Computed values

[PET-OMat-S (machine-learned potential)] Na₂TlPS₄ (I-42m, tetragonal): lowest ω_opt(Γ) (< 0 if imaginary) = 32.57 cm-1
[PBEsol] ordered NiGa₀.₈Al₀.₂ (P4/mmm, tetragonal): volume per atom = 12 A^3/atom
[RS-DDH] rock salt magnesium selenide, cadmium on the magnesium site, 1 in 27: calculated maximum gap around the Fermi energy = 2.925 eV, calculated highest occupied to lowest unoccupied eigenvalue gap = 2.925 eV; vs measured: undoped MgSe (zinc blende, F-43m): band gap = 4.05 eV (300 K)
[r2SCAN] ScIrGa(100) slab (Pnma, orthorhombic), 6.3 Å film: density of states within about 0.2 eV of the Fermi energy = 0.600 states/eV per atom
[PBEsol] L21 TiCu₂Al: formation energy per atom = -0.3 eV/atom
[PET-OMat-S (machine-learned potential)] AuCu₇Sn₈ (P2/m, monoclinic), neutral hydrogen interstitial, 32-atom cell, from the pure elements: ΔEf = 0.6 eV
[HSE06+D3] SnPtS₂Se₂ (Cm, monoclinic), 2D sheet, 1 layer (remark: doubtful): electron affinity (EA) = 4.3 eV
[r2SCAN] L10 AuCu (P4/mmm, tetragonal), lithium on the copper site, 1 in 16: substitution energy = -1.0 eV
[SevenNet-l3i5 (machine-learned potential)] Au3Sn4 (C2/m): K0 = 64 GPa
[HSE06] Hf2CoAl8 (Cmmm): density of states within about 0.4 eV of the Fermi energy = 0.288 states/eV per atom
[AM05] Rh₃CoNi₃Al₇ (P1, triclinic), neutral nickel on the aluminum site (site 4 of 7), 28-atom cell, from the pure elements (remark: doubtful: it includes the strain energy of another functional's geometry): ΔEf = 1.5 eV
[HSE06] SrRu₂O₆ (P-31m, trigonal): calculated highest occupied to lowest unoccupied eigenvalue gap = 0.099 eV
[HISS] Na5Cl4Br (C2/m), (110) surface, 3.8 Å film: calculated smallest direct gap = 5.890 eV
[BEEF-vdW] Pt5PdZn4 (P4/mmm) (remark: doubtful: it includes the strain energy of another functional's geometry): formation energy per atom = -0.4 eV/atom
[LDA] Ca2Pb (Pnma), (100) surface, 7.4 Å film: electron affinity (EA) = 2.8 eV
[r2SCAN] diamond-cubic Ge (Fd-3m), W substituting for Ge, 1 in 54 (remark: doubtful: a missing or small moment may come from starting with too little spin, or none): cell parameter a = 5.680 Å, average distance from the impurity site to the 4 nearest atoms = 2.452 Å, relative change in volume per atom = 0.320 %
[HSE06] Al₇P₂As₃Sb₂ (R3m, rhombohedral), neutral vacancy on the phosphorus sublattice (site 2 of 2), 56-atom cell: calculated highest occupied to lowest unoccupied eigenvalue gap = 0.000 eV
[r2SCAN] Ti₅CuSb₃ (P6₃/mcm, hexagonal), lead on the antimony site, 1 in 12: density of states within about 0.4 eV of the Fermi energy = 0.700 states/eV per atom
[HSE06] ScZrP₂ (R-3m, rhombohedral): density of states within about 0.4 eV of the Fermi energy = 0.302 states/eV per atom
[PBEsol] V₃Al (Pm-3n, cubic), mercury on the aluminum site, 1 in 8: substitution energy = 0.8 eV
[PBEsol] ordered Cd₀.₁₂₅Zn₀.₈₇₅S (Pm, monoclinic), aluminum on the zinc site (site 4 of 7), 1 in 14: substitution energy = 1.0 eV
[PBEsol] Au₂Pd₃Sn₂(001) slab (C2/m, monoclinic), 6.5 Å film: density of states within about 0.2 eV of the Fermi energy = 0.434 states/eV per atom
[rVV10] rhombohedral bismuth triiodide: formation energy per atom = -0.8 eV/atom; vs measured: formation enthalpy = -150 kJ/mol (298 K)
[rVV10] BaHAt (P4/nmm, tetragonal), neutral vacancy on the barium sublattice, 24-atom cell, from the pure elements (remark: doubtful: it includes the strain energy of another functional's geometry): ΔEf = 6.6 eV
[PBEsol] Pt₈PdCu₂ (P-1, triclinic), neutral palladium on the copper site, 33-atom cell: density of states within about 0.4 eV of the Fermi energy = 1.213 states/eV per atom
[mTASK] CaMg₁₄Hf (P4/mmm, tetragonal), neutral vacancy on the magnesium sublattice (site 5 of 5), 32-atom cell: density of states within about 0.4 eV of the Fermi energy = 0.450 states/eV per atom
[r2SCAN] Ba₂Zn₂O₂SeTe(11-20) slab (P3m1, trigonal), 4.2 Å film: calculated smallest direct gap = 2.989 eV
[BEEF-vdW] AgBi₂F₈ (C2/m, monoclinic), neutral vacancy on the bismuth sublattice, 33-atom cell (remark: doubtful: the average over energy may be far from the value at the Fermi level itself, and can even change the other way): density of states within about 0.4 eV of the Fermi energy = 0.213 states/eV per atom
[optB88-vdW] KNaCd2Sb2 (P-3m1), Sr substituting for K, 1 in 4 (remark: doubtful: it includes the strain energy of another functional's geometry): substitution energy = -0.6 eV
[rMS-RPBEl] PdAuNiSn2 (P3m1): density of states within about 0.4 eV of the Fermi energy = 0.371 states/eV per atom
[r2SCAN+D3(BJ)] monoclinic tantalum ditelluride (C2/m, monoclinic): density of states within about 0.4 eV of the Fermi energy = 0.366 states/eV per atom, Voigt–Reuss–Hill shear modulus = 27.23 GPa, Hill-averaged Young's modulus = 66.85 GPa, Voigt-Reuss-Hill Poisson ratio ν_VRH = 0.228
[LDA] K₄LiAg₃Se₄ (I-42m, tetragonal): formation energy per atom = -0.8 eV/atom